{"compound": "unsupported (101) nanosheet comprising 6 cationic layers of t-HfO2 (P42/nmc)", "system": "indexed on a 3.6 × 3.6 × 5.2 Å cell, bare, doped with 1 Al for Hf and 1 interstitial H per 45 Å² cell, dopants in the second cation layer", "method": "r2SCAN+rVV10", "remark": "this method missed its lab check; the doped film is only metastable; the doped film is only metastable with the dopants in the middle", "segregation energy relative to the film center (negative = favorable) [eV per Al]": -0.460}